Simulation summary

| Crystal | Symmetry | System | Method | Near-Fermi-level density of states (DOS, window half-width ≈ 0.4 eV) [states/eV per atom] |
|---|---|---|---|---|
| Ta2PdSe6 | C2/m | neutral Se vacancy (site 2 of 3), 27-atom cell | r²SCAN+rVV10 | 0.198 |
| Ca$_8$PN$_4$ | F$\bar{4}$3m | - | hybrid DFT (HSE06) | 0.192 |
| Ag3Cu2 | P4/mmm | Zn substituting for Ag (next to 12 Ag), 1 in 24 | r²SCAN+rVV10 | 0.267 |
| Hf2Ta3Nb2C7 | R-3m | Si substituting for C (next to 3 Nb and 3 Ta), 4.76% Si | HLE17 | 0.342 |